Calculated properties

1. TlNbO4 [Pnc2]: r2SCAN+D3(BJ)-ATM electron effective mass 0.92 m0
2. TaW3 [Immm], +2% biaxial strain in the (001) plane: DFT (PBEsol) (remark: without LO-TO splitting) highest optical phonon frequency at Γ 211 cm⁻¹
3. Ag2HgSiSe4 [Pmn21]: DFT (PBEsol) modulus of rigidity (Hill average) 14.92 GPa, Hill-averaged Young's modulus 41.04 GPa, Poisson's ratio (Hill) 0.375, speed of sound (longitudinal, polycrystalline) 3.438 km/s, S-wave velocity of the polycrystalline material 1.538 km/s, Debye characteristic temperature from elastic data 176.6 K
4. NaScAg2Cl6 [R3]: rev-vdW-DF2 calculated band-gap energy 2.7 eV